{"compound": "zircon-type ZrSiO4(110) slab", "system": "9.4 Å thick film", "method": "HSE06@PBE", "EA [eV]": 2.70}
{"compound": "Sc2InGaN4", "space_group": "P21/m", "system": "(010) surface, 4.7 Å film", "method": "PBEsol", "EA [eV]": 4.17}
{"compound": "SrH2", "system": "(001) surface slab, approx. thickness 14 Å, Cl instead of the outermost H", "method": "r2SCAN+D4", "EA [eV]": 2.12}
{"compound": "alpha-Ge(111) slab", "system": "H-terminated 19.7 Å slab", "method": "PBE", "EA [eV]": 3.75}
{"compound": "Cu2InAlO4(010) slab", "space_group": "C2/m", "system": "6.0 Å thick film", "method": "LDA", "EA [eV]": 4.47}
{"compound": "ZnCdSe2", "space_group": "R3m", "system": "(11-20) surface, 8.3 Å film", "method": "HSE06@PBE", "EA [eV]": 3.85}
{"compound": "diamond (C)", "system": "(111) face, H-terminated 16.5 Å slab", "method": "PBEsol", "EA [eV]": 0.82}
{"compound": "orthorhombic AgInS2(010) slab", "system": "16.3 Å thick film", "method": "HSE06@PBE", "EA [eV]": 4.62}
{"compound": "Ga2AlN3(11-20) slab", "space_group": "P3m1", "system": "9.5 Å thick film", "method": "PBE0@PBE", "EA [eV]": 3.14}
{"compound": "MgTe", "space_group": "Fm-3m", "system": "(110) surface, 4.2 Å film", "method": "PBEsol", "EA [eV]": 3.47}
{"compound": "Sn3Si", "space_group": "P3m1", "system": "(11-20) surface, 8.8 Å film, hydrogen-capped", "method": "PBE", "EA [eV]": 3.72}
{"compound": "PtS", "system": "(101) surface slab, approx. thickness 9 Å, O instead of the outermost S", "method": "SCAN", "EA [eV]": 4.92}
{"compound": "rutile HfO2(001) slab", "system": "8.1 Å thick film", "observed": "HfO2 (phase not stated): electron affinity 2.5 eV", "method": "revPBE", "EA [eV]": 1.65}
{"compound": "InGaPAs", "space_group": "P3m1", "system": "(11-20) surface, 8.3 Å film", "method": "PBE+D3", "EA [eV]": 3.89}
{"compound": "YIn2N3(010) slab", "space_group": "Immm", "system": "9.7 Å thick film", "method": "PBE", "EA [eV]": 3.71}
{"compound": "chalcopyrite CuInSe2(110) slab", "system": "4.1 Å thick film", "observed": "CuInSe2 (chalcopyrite, I-42d): electron affinity 4.48 eV", "method": "LDA", "EA [eV]": 4.21}
{"compound": "WS2", "system": "free-standing 2D crystal", "method": "PBE", "EA [eV]": 3.66}
{"compound": "wurtzite AlN", "space_group": "P63mc", "system": "(10-10) surface, 5.4 Å film", "observed": "AlN (P63mc): electron affinity 1.9 eV", "method": "PBEsol", "EA [eV]": 3.21}
{"compound": "NaBaP(10-10) slab", "space_group": "P-62m", "system": "20.4 Å thick film", "method": "r2SCAN", "EA [eV]": 1.47}
{"compound": "InS", "space_group": "P6_3/mmc", "system": "free-standing 2D crystal, 1 layer thick", "method": "PBEsol", "EA [eV]": 4.58}
{"compound": "ordered Mg0.5Zn0.5O", "system": "(110) surface slab, slab thickness ca. 8 Å, Miller indices {100} in the underlying cubic lattice, Sn substitution at the outermost Zn positions", "method": "LDA", "EA [eV]": 2.94}
{"compound": "In2Ga3As5", "space_group": "R3m", "system": "(11-20) surface, 6.2 Å film", "method": "PBEsol", "EA [eV]": 4.71}
{"compound": "PbSnSSe", "space_group": "R3m", "system": "(11-20) surface, 6.3 Å film", "method": "r2SCAN", "EA [eV]": 3.90}
{"compound": "Sb2Ge3O9", "system": "Ge-site Al (Al_Ge) in a sheet, 1 out of 6", "method": "PBEsol", "EA [eV]": 6.08}